Calculated properties

| Formula | Symmetry | Case | expt. | Method | Remark | Theoretical VBM–CBM gap [eV] |
|---|---|---|---|---|---|---|
| Y2Mn3Al | R-3m | - | - | r²SCAN | - | 0.0 |
| Cu3TaO4 | R-3 | - | - | r²SCAN | - | 0.5 |
| MgBeO2 | Pmn21 | - | - | r²SCAN | - | 5.2 |
| CuGeP | Cc | - | - | HSE | - | 0.0 |
| La3GaP4 | P2/m | - | - | r2SCAN+rVV10 | - | 0.1 |
| BiCu2O2(PO4) | Pnma | - | - | HSE | - | 3.7 |
| Mg3Hf2Ta2O2N6H2 | R-3m | - | - | GGA-PBEsol | - | 0.8 |
| Ti4CrAl15 | I4/m | - | - | GGA-PBEsol | - | 0.0 |
| Cu2CdSiTeSe3 | Cm | - | - | HSE | - | 1.4 |
| Cs2AgAu | Fm-3m | - | - | HSE | - | 0.2 |
| GeV2O5 | C2/c | - | - | r²SCAN | - | 0.5 |
| Li7SbSe2 | I4/mmm | - | - | r²SCAN | - | 1.2 |
| La4SbO4I | C2/m | - | - | DD-r2SCANH with spin-orbit coupling | - | 1.2 |
| RaAg2Au4 | P42/mnm | - | - | r²SCAN | - | 0.0 |
| Ge3ReO8 | Pmn21 | - | - | HSE | - | 1.6 |
| PaOs | Pm-3m | - | - | r²SCAN | - | 0.0 |
| CuAlSn2O6 | C2/m | - | - | r2SCAN+rVV10 | - | 0.4 |
| Cu2MgGeSe4 | I-4 | - | - | HSE | - | 1.3 |
| Ba2Sb | P21/c | - | - | r2SCAN+rVV10 | - | 0.5 |
| MgNiGe3As4 | P1 | non-spin-polarized | - | r2SCAN+rVV10 | - | 0.0 |
| Sb2Te2S | R-3m | - | - | r2SCAN+rVV10 | - | 0.3 |
| CsRb2Ag3Bi2 | R-3m | - | - | HSE | - | 1.6 |
| SrZrAs2 | R-3m | - | - | r²SCAN | - | 0.0 |
| NbPO5 | C2/c | - | - | DD-RSH-CAM with spin-orbit coupling | - | 5.5 |
| Mg2NbN3 | Cmcm | - | - | DD-r2SCANH with spin-orbit coupling | - | 1.2 |
| PrZn3WN5 | P21/c | - | - | r²SCAN | 4f levels left out | 2.5 |
| Cs2ZnSn | P3121 | - | - | HSE | - | 0.8 |
| K4CdSF4 | I4/mmm | - | - | GW (G0W0 from HSE06) | - | 1.9 |
| Bi2GeTe4 | R-3m | - | band gap = 0.19 eV (trigonal) | r2SCAN+D4 | without spin-orbit coupling | 0.9 |
| K14(Se3)(PO4)4 | P1 | - | - | r²SCAN | - | 1.3 |
| Mn2W2O9 | Pmmn | - | - | HSE | - | 1.9 |
| InSbO4 | P-421m | no spin | - | r²SCAN | - | 1.5 |